Formula & System & Theory & Remark & Maximum penetration depth of Xe below the topmost surface atom (negative if above it) [Å] & Distance of closest approach between the projectile and any Pt atom [Å] & Highest single-atom platinum recoil energy in the target [eV] \\
\hline
pristine Pt(111) & one impact of a neutral 14.3 eV Xe atom, incident at 45° from the normal, on a line that passes 1.34 Å from Pt at the top and 1.03 Å from Pt at the top, slab at 0 K & r2SCAN molecular dynamics & one trajectory, not a mean & -1.51 & 2.05 & 3.42 \\